{"compound": "hexagonal NbCo₃ intermetallic", "space_group": "P6₃mc, #186", "method": "AM05", "mean atomic volume [A^3/atom]": 11.8}